DFT results

1. aqueous oxidation of the Si-Si bond of SiH(SiH3)2-SiH3 (a cluster model of silicon) by H2O2 with F⁻, 3 extra explicit H2O, preassociated etchant at 1 mol/L, multistep oxidation: LC-ωPBE-D3(BJ)/SMD//B3LYP-D4 (remark: this method missed its lab check; the change with temperature is unreliable) log10 of the Eyring rate per bond in s⁻¹ (80 °C, 1 mol/L of preassociated etchant) -8.6
2. the aqueous cleavage of the Si-Si bond of Si(SiH3)(OH)F-SiH3 (a cluster model of silicon) by water, 3 further explicit waters, in pure water, associative path: r2SCAN-D4/SMD//B3LYP-D4 (remark: this method missed its lab check; the change with temperature is unreliable) log10 of the Eyring rate per bond in s⁻¹ (80 °C, in pure water) 0.7, log10 of the Eyring rate per bond in s⁻¹ (160 °C, in pure water) 1.4
3. H3O⁺-mediated Hf–O bond hydrolysis in Hf(OH)2F–OHf(OH)3 (HfO2 cluster model) in aqueous solution, explicit solvation by 3 extra waters, 1 molar etchant, hydrolytic mechanism: ωB97M-V/C-PCM//B3LYP-D4 (remark: this method missed its lab check; the change with temperature is unreliable; the metal has fewer neighbors than in many solids, so may react far more easily than its film; the metal may hold too few waters; ωB97M-V's barriers on metals are below measured ones; forms with a further bridge, which can be much lower, were left out) log10 of the Eyring rate per bond in s⁻¹ (80 °C, 1 mol/L of etchant) 2.1, log10 of the Eyring rate per bond in s⁻¹ (160 °C, 1 mol/L of etchant) 3.9
4. aqueous Ga(OH)2(H2O)-PH2 + OH⁻ reaction (Ga–P cleavage, GaP cluster model), explicit solvation by 6 extra waters, 1 molar etchant, hydrolytic mechanism: ωB97M-V/C-PCM//B3LYP-D4 (remark: this method missed its lab check; the change with temperature is unreliable; the metal has fewer neighbors than in many solids, so may react far more easily than its film; the metal may hold too few waters; ωB97M-V's barriers on metals are below measured ones) log10 of the Eyring rate per bond in s⁻¹ (80 °C, 1 mol/L of etchant) 0.4
5. aqueous SiHF2-GeH3 + HF2⁻ reaction (Si–Ge cleavage, SiGe cluster model), microsolvated by 3 extra waters, 1 mol/L etchant, associative route: r2SCAN-D4/SMD//B3LYP-D4 (remark: this method missed its lab check; the change with temperature is unreliable; ωB97M-V's barriers for Ge and SiGe are far above those from measured etch rates) log10 of the Eyring rate per bond in s⁻¹ (80 °C, 1 mol/L of etchant) 7.5
6. splitting of Zn(OH)(H2O)2-OIn(OH)2(H2O) at the Zn-O linkage by aqueous HF etchant (cluster model for IGZO, ITO and other In, Ga, Zn or Sn oxides), 3 additional explicit waters, etchant concentration 1 mol/L, via initial coordination of the entering group to the metal: LC-ωPBE-D3(BJ)/SMD//B3LYP-D4 (remark: this method missed its lab check; the change with temperature is unreliable; the metal has fewer neighbors than in many solids, so may react far more easily than its film; the metal may hold too few waters; ωB97M-V's barriers on metals are below measured ones; forms with a further bridge, which can be much lower, were left out) log10 of the Eyring rate per bond in s⁻¹ (80 °C, 1 mol/L of etchant) 7.8
7. aqueous cleavage of the Sn-O bond of Sn(OH)3-OIn(OH)2(H2O) (a cluster model of an oxide of In, Ga, Zn or Sn, such as IGZO or ITO) by F⁻, 3 additional explicit waters, etchant concentration 1 mol/L, via initial coordination of the entering group to the metal: LC-ωPBE-D3(BJ)/SMD//B3LYP-D4 (remark: this method missed its lab check; the change with temperature is unreliable; the metal has fewer neighbors than in many solids, so may react far more easily than its film; the metal may hold too few waters; ωB97M-V's barriers on metals are below measured ones; forms with a further bridge, which can be much lower, were left out) log10 of the Eyring rate per bond in s⁻¹ (80 °C, 1 mol/L of etchant) 7.0
8. aqueous cleavage of the B-O bond of [B(OH)3-OSiH3]⁻ (a cluster model of borosilicate glass) by H3PO4, dissociative route in 1 M etchant with 3 extra explicit solvent waters: PBE0-D3(BJ)/SMD//B3LYP-D4 (remark: this method missed its lab check; the change with temperature is unreliable) log10 of the Eyring rate per bond in s⁻¹ (80 °C, 1 mol/L of etchant) 6.3, log10 of the Eyring rate per bond in s⁻¹ (160 °C, 1 mol/L of etchant) 7.5
9. the aqueous cleavage of the Si-N bond of SiF2-NH in the ring SiF2NH(SiH2NH)2 (a cluster model of silicon nitride) by water, 3 further explicit waters, in pure water, associative path: PBE0-D3(BJ)/SMD//B3LYP-D4 (remark: this method missed its lab check; the change with temperature is unreliable; ωB97M-V's Si-N barriers are far below those from measured etch rates) log10 of the Eyring rate per bond in s⁻¹ (80 °C, in pure water) 3.0, log10 of the Eyring rate per bond in s⁻¹ (160 °C, in pure water) 3.2
10. aqueous cleavage of the Si-As bond of SiH2(OH)-AsH2 (a cluster model of arsenic-doped silicon) by F⁻, microsolvated by 3 extra waters, 1 mol/L etchant, associative route: r2SCAN-D4/SMD//B3LYP-D4 (remark: this method missed its lab check; the change with temperature is unreliable) log10 of the Eyring rate per bond in s⁻¹ (80 °C, 1 mol/L of etchant) 5.4
11. Si–Si bond oxidation by H2O2 in the presence of HCl in water (Si(SiH3)(OH)2-SiH3 cluster model of Si), 3 extra explicit H2O, preassociated etchant at 1 mol/L, multistep oxidation: r2SCAN-D4/SMD//B3LYP-D4 (remark: this method missed its lab check; the change with temperature is unreliable) log10 of the Eyring rate per bond in s⁻¹ (80 °C, 1 mol/L of preassociated etchant) 3.9
12. the aqueous cleavage of the Si-N bond of Si(OH)-NH at a corner of the cage Si4(NH)6, whose other corners bear H (a cluster model of silicon nitride) by HF2⁻, 3 further explicit waters, etchant at 1 mol/L, direct path with no adduct: LC-ωPBE-D3(BJ)/SMD//B3LYP-D4 (remark: this method missed its lab check; the change with temperature is unreliable; ωB97M-V's Si-N barriers are far below those from measured etch rates) log10 of the Eyring rate per bond in s⁻¹ (80 °C, 1 mol/L of etchant) 6.3
13. aqueous cleavage of the Si-O bond of Si(CH=CH2)(OH)2-OSiH3 (a cluster model of a low-k film or a silane's monolayer) by HF with H3O⁺, with 3 extra water molecules treated explicitly, 1 mol L⁻¹ preassembled etchant, via an associative pathway: r2SCAN-D4/SMD//B3LYP-D4 (remark: this method missed its lab check; the change with temperature is unreliable) log10 of the Eyring rate per bond in s⁻¹ (80 °C, 1 mol/L of preassociated etchant) 2.2
14. aqueous-phase Si–H scission of SiH3-H by the HF2⁻ ion, microsolvated by 3 extra waters, 1 mol/L etchant, associative route: DLPNO-CCSD(T)/CBS//B3LYP-D4 plus ωB97M-V/SMD solvation (remark: this method missed its lab check; the change with temperature is unreliable) log10 of the Eyring rate per bond in s⁻¹ (80 °C, 1 mol/L of etchant) 0.5
15. aqueous cleavage of the Si-C bond of Si(OH)3-CH=CH2 (a cluster model of a low-k film, as made or after a plasma) by water, neat H₂O, direct path not via an adduct, 3 added explicit H₂O: DLPNO-CCSD(T)/CBS//B3LYP-D4 plus ωB97M-V/SMD solvation (remark: this method missed its lab check; the change with temperature is unreliable; a lower path may exist) log10 of the Eyring rate per bond in s⁻¹ (80 °C, in pure water) -15.0, log10 of the Eyring rate per bond in s⁻¹ (160 °C, in pure water) -11.5
16. Si(OH)3-NH2 + H2O reaction in aqueous solution (Si–N cleavage, silicon nitride cluster model), 3 additional explicit water molecules, pure water, associative mechanism: PBE0-D3(BJ)/SMD//B3LYP-D4 (remark: this method missed its lab check; the change with temperature is unreliable; ωB97M-V's Si-N barriers are far below those from measured etch rates) log10 of the Eyring rate per bond in s⁻¹ (80 °C, in pure water) 4.5, log10 of the Eyring rate per bond in s⁻¹ (160 °C, in pure water) 4.4